First-principles data

Pd2NiSn in Fm-3m / SevenNet-0 (machine-learned potential) / cell volume per atom: 15.7 Å3/atom
orthorhombic Ta₄Pd₅Pt in Cmmm / MS0 / cell volume per atom: 15.5 Å3/atom